Calculated properties

Hf2N7Ti5 in C2/m, #12 (ordered C2/m structure with 48% unlike-atom pairs) was studied in LDA (VWN) (remark: doubtful: it includes the strain energy of another functional's geometry), where its energy relative to the C2/m ordering with 52% unlike pairs equals -1.274 meV/atom. Ti7C2N5 in C2/m (C2/m order with 43% unlike pairs) was studied in GFN1-xTB (tight binding), where its energy relative to the C2/m ordering with 52% unlike pairs equals 1.366 meV/atom.